DFT results

dried amorphous SiO2, with strained, exposed Si and 1.4 free OH per nm², reaction [C4H9S]* + MoCl5 → Cl* + [C4H9S]MoCl4 at a full inhibitor layer of butanethiol (bound by BuSH → C4H9S* + H*; 0.7 per nm²), 1.45 nm² cell / rev-vdW-DF2//r2SCAN+rVV10 (remark: not checked against measurements; an unconfirmed saddle; one patch of a glass that a learned potential made; the slab has a lower form) / transition-state energy relative to the separated reactants: 0.07 eV / barrier height measured from the adsorbed state: 0.80 eV
amorphous HfO2 with 6.7 OH per nm², reaction O-H* + HfCp2Me2 → O-Hf(C5H5)Me2* + CpH (HfCp2Me2 = bis(cyclopentadienyl)dimethylhafnium) at a full inhibitor layer of (dimethylamino)trimethylsilane (bound by SiMe3(NMe2) + H* → SiC3H9* + C2H7N; 2.5 per nm²), 1.19 nm² cell / ωB97M-V//r2SCAN+rVV10 (remark: not checked against measurements; from a constrained structure, not a true saddle; one patch of a glass that a learned potential made) / transition-state energy relative to the separated reactants: 1.60 eV / barrier height measured from the adsorbed state: 2.50 eV / E$_{TS}$(inhibited) − E$_{TS}$(uninhibited), each at its best site: 1.56 eV
wurtzite CoO(0001) with 5.7 bridging OH per nm² (a model of cobalt's native oxide), reaction O-H* + HfCp(OMe)3 → O-Hf(OMe)3* + CpH (HfCp(OMe)3 = (cyclopentadienyl)trimethoxohafnium), 1.40 nm² cell / HSE06-D3(BJ)//r2SCAN+rVV10 (remark: r2SCAN+rVV10 missed its lab check on barriers; other bonds change too) / transition-state energy relative to the separated reactants: -1.40 eV
bare Mo(110), reaction MoO2(acac)2 → C10H13MoO6* + H* (by C-H scission; MoO2(acac)2 = bis(acetylacetonato)dioxomolybdenum) at a full inhibitor layer of bis(dimethylamino)dimethylsilane (bound by SiMe2(NMe2)2 → SiC6H17N2* + ½ H2; 2.0 per nm²), less one molecule per cell,, 1.54 nm² cell / r2SCAN+rVV10 (remark: not checked against measurements) / transition-state energy relative to the separated reactants: -5.06 eV / barrier height measured from the adsorbed state: 0.68 eV / E$_{TS}$(inhibited) − E$_{TS}$(uninhibited), each at its best site: 1.47 eV / reaction energy with the products still adsorbed, referenced to the separated reactants: -5.87 eV
clean W(110), reaction Mo(NtBu)2(NMe2)2 → Mo(NtBu)2(NMe2)* + NMe2* (Mo(NtBu)2(NMe2)2 = bis(tert-butylimido)bis(dimethylamido)molybdenum) at a full inhibitor layer of butanal (bound by butanal → C4H7O* + ½ H2; 4.0 per nm²), 1.48 nm² cell / r2SCAN+rVV10 (remark: not checked against measurements; a structure isn't fully relaxed; from a constrained structure, not a true saddle; the inhibitors move aside, over an unknown barrier) / transition-state energy relative to the separated reactants: 3.96 eV / barrier height measured from the adsorbed state: 4.69 eV / E$_{TS}$(inhibited) − E$_{TS}$(uninhibited), each at its best site: 9.40 eV
NH$_{2}$/NH-terminated amorphous Si$_{3}$N$_{4}$ (4.3 NH$_{2}$/nm², 4.3 NH/nm²), reaction N-H* + Ru(tmm)(CO)3 → N-Ru(CO)3(tmm·H)* (Ru(tmm)(CO)3 = tricarbonyl(trimethylenemethane)ruthenium) at a full inhibitor layer of benzenethiol (bound by PhSH + NH2* → C6H5S* + NH3; 3.4 per nm²), 1.16 nm² cell / r2SCAN+rVV10 (remark: not checked against measurements; from a constrained structure, not a true saddle; its edge-sharing tetrahedra may be unusually reactive; one patch of a glass that a learned potential made; the slab has a lower form) / transition-state energy relative to the separated reactants: 3.45 eV / barrier height measured from the adsorbed state: 3.95 eV / E$_{TS}$(inhibited) − E$_{TS}$(uninhibited), each at its best site: 3.07 eV
H/Si(100)-(2×1) at one H per dimer atom, reaction Si-H* + MoO2Cl2 → Si-MoO2Cl* + HCl at a full inhibitor layer of butylphosphonic acid (bound by BuPO3H2 + H* → PC4H10O3* + H2; 5.1 per nm²), 1.18 nm² cell / optB88-vdW//r2SCAN+rVV10 (remark: not checked against measurements; from a constrained structure, not a true saddle; other bonds change too) / transition-state energy relative to the separated reactants: 4.22 eV / barrier height measured from the adsorbed state: 4.67 eV / E$_{TS}$(inhibited) − E$_{TS}$(uninhibited), each at its best site: 3.65 eV
amorphous Al$_{2}$O$_{3}$ surface bearing 7.2 OH groups per nm², reaction O-H* + MoCl5 → O-MoCl4* + HCl at a full inhibitor layer of ethanethiol (bound by EtSH + OH* → C2H5S* + H2O; 4.5 per nm²), less one molecule per cell,, 1.11 nm² cell / optB88-vdW//r2SCAN+rVV10 (remark: not checked against measurements; one patch of a glass that a learned potential made; the slab has a lower form) / transition-state energy relative to the separated reactants: -0.76 eV / barrier height measured from the adsorbed state: 0.79 eV / E$_{TS}$(inhibited) − E$_{TS}$(uninhibited), each at its best site: 0.47 eV / reaction energy with the products still adsorbed, referenced to the separated reactants: -1.46 eV / reaction energy between isolated reactants and isolated products: -1.19 eV
bare TiN(100), reaction RuO4 → RuO3* + O* at a full inhibitor layer of isopropanol (bound by iPrOH → C3H7O* + ½ H2; 5.0 per nm²), less one molecule per cell,, 1.78 nm² cell / r2SCAN+rVV10 (remark: not checked against measurements; from a constrained structure, not a true saddle; its electronic state is in doubt) / transition-state energy relative to the separated reactants: -8.31 eV / E$_{TS}$(inhibited) − E$_{TS}$(uninhibited), each at its best site: -1.32 eV
silicon (amorphous, hydrogenated, 10 at.% H, cell formula H$_{12}$Si$_{108}$), reaction Si-Si + HF → Si-F + H-Si of one molecule with one Si-Si bond, at one 2.36 Å bond picked as typical, with the attacked Si bonded to 4 Si, and the leaving Si to 4 Si at angles of 88°, 102° and 111° to the bond / r2SCAN+rVV10 (remark: barely checked against measurements; a learned potential made the glass; some cells of the glass have a lower form; probably about 0.2 eV too low, to judge by coupled cluster on molecules; the highest of 2 saddles) / transition-state energy relative to the gas-phase molecule and pristine glass: 1.60 eV
clean Cu(111), reaction HfCp2Cl2 → Hf(C5H5)2Cl* + Cl* (HfCp2Cl2 = dichlorobis(cyclopentadienyl)hafnium) at a full inhibitor layer of butanethiol (bound by BuSH → C4H9S* + ½ H2; 6.1 per nm²), less one molecule per cell,, 1.48 nm² cell / rev-vdW-DF2//r2SCAN+rVV10 (remark: not checked against measurements; a surface atom is drawn up, over an unknown barrier; an unconfirmed saddle; its electronic state is in doubt; the inhibitors move aside, over an unknown barrier) / transition-state energy relative to the separated reactants: 1.92 eV / barrier height measured from the adsorbed state: 2.45 eV / E$_{TS}$(inhibited) − E$_{TS}$(uninhibited), each at its best site: 2.14 eV
clean Co(0001), reaction [C4H9S]* + Hf(NMe2)4 → NMe2* + [C4H9S]Hf(NMe2)3 (Hf(NMe2)4 = tetrakis(dimethylamido)hafnium) at a full inhibitor layer of butanethiol (bound by BuSH → C4H9S* + ½ H2; 6.1 per nm²), less one molecule per cell,, 1.47 nm² cell / r2SCAN+rVV10 (remark: not checked against measurements; an inhibitor lifts off the surface, over an unknown barrier; from a constrained structure, not a true saddle) / transition-state energy relative to the separated reactants: 3.19 eV / barrier height measured from the adsorbed state: 3.81 eV
amorphous SiOC (9 at.% C, no H, modeled as Si$_{42}$C$_{10}$O$_{64}$), reaction Si-O + HCl → Si-Cl + H-O of one molecule with one Si-O bond, lowest found in a search over such bonds / r2SCAN+rVV10 (remark: barely checked against measurements; the glass is a bond-switching model; probably about 0.2 eV too low, to judge by coupled cluster on molecules) / transition-state energy relative to the gas-phase molecule and pristine glass: 0.11 eV
clean Ru(0001), reaction HfCp(NMe2)3 → Hf(C5H5)(NMe2)2* + NMe2* (HfCp(NMe2)3 = (cyclopentadienyl)tris(dimethylamido)hafnium) at a full inhibitor layer of CF3COOH (bound by CF3COOH → C2O2F3* + ½ H2; 6.3 per nm²), 1.57 nm² cell / optB88-vdW//r2SCAN+rVV10 (remark: not checked against measurements; a surface atom is drawn up, over an unknown barrier; its electronic state is in doubt; the top may be a constrained point on the way into the layer) / transition-state energy relative to the separated reactants: 5.43 eV / E$_{TS}$(inhibited) − E$_{TS}$(uninhibited), each at its best site: 7.13 eV
non-crystalline RuO$_{2}$ skin on Ru(0001) carrying 3.8 OH groups per nm² (native oxide of ruthenium, modelled), reaction SiMe2(NMe2)2 → SiMe2(NMe2)* + NMe2* (SiMe2(NMe2)2 = bis(dimethylamino)dimethylsilane), 1.57 nm² cell / r2SCAN+rVV10 (remark: this method missed its lab check on barriers; one patch of a glass that a learned potential made) / transition-state energy relative to the separated reactants: -0.39 eV
amorphous Si$_{30}$B$_{8}$O$_{72}$ (borosilicate glass, 4 B : 15 Si), reaction B-O + H2O → B-OH + H-O of one molecule with one B-O bond, at one 1.37 Å bond picked for a low product, with the attacked B bonded to 3 O, and the leaving O to 2 B at an angle of 130° to the bond / r2SCAN+rVV10 (remark: barely checked against measurements; the glass is a bond-switching model; probably about 0.2 eV too low, to judge by coupled cluster on molecules) / transition-state energy relative to the gas-phase molecule and pristine glass: 0.45 eV / barrier to reaction from the molecule's energetically most favourable state beside the bond: 0.93 eV
Si$_{40}$O$_{40}$N$_{18}$C$_{10}$H$_{14}$ model of amorphous SiOCN with 11 at.% hydrogen, reaction Si-O + H2 → Si-H + H-O of one molecule with one Si-O bond, at one 1.63 Å bond picked as typical, with the attacked Si bonded to 2 O, 1 N and 1 C, and the leaving O to 2 Si at an angle of 126° to the bond / r2SCAN on r2SCAN+rVV10 geometries (remark: barely checked against measurements; the glass is a bond-switching model; probably about 0.2 eV too low, to judge by coupled cluster on molecules; the attacked bond doesn't fully break) / transition-state energy relative to the gas-phase molecule and pristine glass: 2.88 eV / barrier to reaction from the molecule's energetically most favourable state beside the bond: 2.90 eV
amorphous Ta$_{2}$O$_{5}$ surface bearing 4.7 OH groups per nm², reaction O-H* + HfCl4 → O-HfCl3* + HCl at a full inhibitor layer of acetic acid (bound by AcOH + OH* → C2H3O2* + H2O; 3.9 per nm²), less one molecule per cell,, 1.27 nm² cell / r2SCAN+rVV10 (remark: not checked against measurements; one patch of a glass that a learned potential made; the slab has a lower form) / transition-state energy relative to the separated reactants: -1.53 eV / barrier height measured from the adsorbed state: 0.51 eV / E$_{TS}$(inhibited) − E$_{TS}$(uninhibited), each at its best site: -0.15 eV
amorphous InGaZnO$_{4}$ surface bearing 6.9 OH groups per nm², reaction HfCl4 → HfCl3* + Cl* at a full inhibitor layer of (dimethylamino)trimethylsilane (bound by SiMe3(NMe2) + H* → SiC3H9* + C2H7N; 3.4 per nm²), 1.16 nm² cell / r2SCAN+rVV10 (remark: not checked against measurements; from a constrained structure, not a true saddle; one patch of a glass that a learned potential made; the slab has a lower form) / transition-state energy relative to the separated reactants: 1.04 eV / barrier height measured from the adsorbed state: 1.42 eV / E$_{TS}$(inhibited) − E$_{TS}$(uninhibited), each at its best site: 2.88 eV